Simulation summary

Rh(cyclo[CCHCHCHCH])(CH2CHCHCH2) on Rh(111) | optB88-vdW//rev-vdW-DF2 (remark: the same calculation in rev-vdW-DF2 missed its lab check) | formation energy (reference species: Rh(s), CH4(g), H2(g)) 7.80 eV
amorphous InGaZnO4, O atom (bonded to 3 In and 1 Zn at 2.02 to 2.34 Å), defect-free, quenched sample 5 | DFT-r2SCAN (remark: such values missed their lab check; a learned potential made the glass) | oxygen-17 quadrupolar coupling C_Q 2.14 MHz | η_Q 0.68